DFT results

formula & symmetry & functional & result \\
\hline
Ti2TaGe & P4/mmm & r2SCAN meta-GGA & imaginary part of the interband dielectric function at 3 eV 16; imaginary part of the interband dielectric function at 5 eV 10 \\
monoclinic NiCuZn & C2/c & r2SCAN meta-GGA & imaginary part of the interband dielectric function at 3 eV 10; imaginary part of the interband dielectric function at 5 eV 7.5 \\
Y3Zn2Ga7 & Cmmm & r2SCAN meta-GGA & imaginary part of the interband dielectric function at 0.5 eV 82; imaginary part of the interband dielectric function at 0.75 eV 47; imaginary part of the interband dielectric function at 1 eV 29; imaginary part of the interband dielectric function at 1.25 eV 23; imaginary part of the interband dielectric function at 1.5 eV 26; imaginary part of the interband dielectric function at 2 eV 26 \\
CaMg12Zn5 & Immm & r2SCAN meta-GGA & imaginary part of the interband dielectric function at 0.5 eV 130; imaginary part of the interband dielectric function at 0.75 eV 81; imaginary part of the interband dielectric function at 1 eV 62; imaginary part of the interband dielectric function at 1.25 eV 46; imaginary part of the interband dielectric function at 1.5 eV 30; imaginary part of the interband dielectric function at 2 eV 16 \\
cubic YRh$_{2}$Ga & Fm$\bar{3}$m & r2SCAN meta-GGA & imaginary part of the interband dielectric function at 3 eV 13; imaginary part of the interband dielectric function at 5 eV 8.4 \\
rhombohedral MgAu$_{6}$Zn$_{12}$ & R$\bar{3}$ & r2SCAN meta-GGA & imaginary part of the interband dielectric function at 0.5 eV 66; imaginary part of the interband dielectric function at 0.75 eV 55; imaginary part of the interband dielectric function at 1 eV 45; imaginary part of the interband dielectric function at 1.25 eV 51; imaginary part of the interband dielectric function at 1.5 eV 47; imaginary part of the interband dielectric function at 2 eV 31 \\
orthorhombic Mg$_{6}$Cu$_{2}$Ag & Immm & r2SCAN meta-GGA & imaginary part of the interband dielectric function at 3 eV 4.5; imaginary part of the interband dielectric function at 5 eV 1.8 \\
cubic SrNiP & P2$_{1}$3 & r2SCAN meta-GGA & imaginary part of the interband dielectric function at 0.5 eV 60; imaginary part of the interband dielectric function at 0.75 eV 42; imaginary part of the interband dielectric function at 1 eV 11; imaginary part of the interband dielectric function at 1.25 eV 6.1; imaginary part of the interband dielectric function at 1.5 eV 16; imaginary part of the interband dielectric function at 2 eV 10 \\
Na2NiH5 & P4/mmm & r2SCAN meta-GGA & imaginary part of the interband dielectric function at 3 eV 0.25; imaginary part of the interband dielectric function at 5 eV 5.2 \\
MgCoRuP2 & I-4m2 & r2SCAN meta-GGA & imaginary part of the interband dielectric function at 3 eV 9.4; imaginary part of the interband dielectric function at 5 eV 11 \\
tetragonal NbVAl$_{6}$ & P4/mmm & r2SCAN meta-GGA & imaginary part of the interband dielectric function at 0.5 eV 14; imaginary part of the interband dielectric function at 0.75 eV 15; imaginary part of the interband dielectric function at 1 eV 14; imaginary part of the interband dielectric function at 1.25 eV 14; imaginary part of the interband dielectric function at 1.5 eV 19; imaginary part of the interband dielectric function at 2 eV 25 \\
orthorhombic NiCu$_{3}$ & Pnma & r2SCAN meta-GGA & imaginary part of the interband dielectric function at 0.5 eV 46; imaginary part of the interband dielectric function at 0.75 eV 40; imaginary part of the interband dielectric function at 1 eV 35; imaginary part of the interband dielectric function at 1.25 eV 35; imaginary part of the interband dielectric function at 1.5 eV 29; imaginary part of the interband dielectric function at 2 eV 19 \\
ThOs2B2 & Fddd & r2SCAN meta-GGA & imaginary part of the interband dielectric function at 0.5 eV 29; imaginary part of the interband dielectric function at 0.75 eV 18; imaginary part of the interband dielectric function at 1 eV 16; imaginary part of the interband dielectric function at 1.25 eV 17; imaginary part of the interband dielectric function at 1.5 eV 20; imaginary part of the interband dielectric function at 2 eV 25 \\
tetragonal BaNi$_{2}$Si$_{2}$ & I4/mmm & r2SCAN meta-GGA & imaginary part of the interband dielectric function at 3 eV 6.9; imaginary part of the interband dielectric function at 5 eV 8.0 \\
Zr6Ru5Cu & Immm & r2SCAN meta-GGA & imaginary part of the interband dielectric function at 0.5 eV 52; imaginary part of the interband dielectric function at 0.75 eV 41; imaginary part of the interband dielectric function at 1 eV 42; imaginary part of the interband dielectric function at 1.25 eV 35; imaginary part of the interband dielectric function at 1.5 eV 24; imaginary part of the interband dielectric function at 2 eV 20 \\
tetragonal TaV$_{2}$W$_{2}$Si$_{10}$ & I4/mmm & r2SCAN meta-GGA & imaginary part of the interband dielectric function at 0.5 eV 49; imaginary part of the interband dielectric function at 0.75 eV 33; imaginary part of the interband dielectric function at 1 eV 18; imaginary part of the interband dielectric function at 1.25 eV 13; imaginary part of the interband dielectric function at 1.5 eV 9.9; imaginary part of the interband dielectric function at 2 eV 16 \\
cubic Ho$_{3}$InN & Pm$\bar{3}$m & r2SCAN meta-GGA & imaginary part of the interband dielectric function at 0.5 eV 0.01; imaginary part of the interband dielectric function at 0.75 eV 0.00; imaginary part of the interband dielectric function at 1 eV 0.01; imaginary part of the interband dielectric function at 1.25 eV 5.5; imaginary part of the interband dielectric function at 1.5 eV 14; imaginary part of the interband dielectric function at 2 eV 28 \\
CsV2OS2 & P4/mmm & r2SCAN meta-GGA & imaginary part of the interband dielectric function at 0.5 eV 0.01; imaginary part of the interband dielectric function at 0.75 eV 0.01; imaginary part of the interband dielectric function at 1 eV 0.01; imaginary part of the interband dielectric function at 1.25 eV 0.01; imaginary part of the interband dielectric function at 1.5 eV 0.02; imaginary part of the interband dielectric function at 2 eV 0.80 \\
Y2Sc2CBi2 & I4/mmm & r2SCAN meta-GGA & imaginary part of the interband dielectric function at 3 eV 13; imaginary part of the interband dielectric function at 5 eV 11 \\
RhIr2Pt & R3m & r2SCAN meta-GGA & imaginary part of the interband dielectric function at 0.5 eV 228; imaginary part of the interband dielectric function at 0.75 eV 130; imaginary part of the interband dielectric function at 1 eV 68; imaginary part of the interband dielectric function at 1.25 eV 48; imaginary part of the interband dielectric function at 1.5 eV 38; imaginary part of the interband dielectric function at 2 eV 31 \\
monoclinic MgRh$_{4}$Ir$_{3}$ & C2/m & r2SCAN meta-GGA & imaginary part of the interband dielectric function at 0.5 eV 185; imaginary part of the interband dielectric function at 0.75 eV 127; imaginary part of the interband dielectric function at 1 eV 92; imaginary part of the interband dielectric function at 1.25 eV 67; imaginary part of the interband dielectric function at 1.5 eV 49; imaginary part of the interband dielectric function at 2 eV 31 \\
Zn13Ga3 & Amm2 & r2SCAN meta-GGA & imaginary part of the interband dielectric function at 0.5 eV 65; imaginary part of the interband dielectric function at 0.75 eV 21; imaginary part of the interband dielectric function at 1 eV 10; imaginary part of the interband dielectric function at 1.25 eV 8.5; imaginary part of the interband dielectric function at 1.5 eV 14; imaginary part of the interband dielectric function at 2 eV 20 \\
hexagonal Pt$_{2}$Au$_{7}$ & P$\bar{6}$2m & r2SCAN meta-GGA & imaginary part of the interband dielectric function at 0.5 eV 53; imaginary part of the interband dielectric function at 0.75 eV 45; imaginary part of the interband dielectric function at 1 eV 30; imaginary part of the interband dielectric function at 1.25 eV 21; imaginary part of the interband dielectric function at 1.5 eV 15; imaginary part of the interband dielectric function at 2 eV 16 \\
trigonal Ba$_{3}$ScNb$_{2}$O$_{9}$ & P$\bar{3}$m1 & r2SCAN meta-GGA & imaginary part of the interband dielectric function at 0.5 eV 0.41; imaginary part of the interband dielectric function at 0.75 eV 0.10; imaginary part of the interband dielectric function at 1 eV 0.05; imaginary part of the interband dielectric function at 1.25 eV 0.37; imaginary part of the interband dielectric function at 1.5 eV 0.67; imaginary part of the interband dielectric function at 2 eV 0.14 \\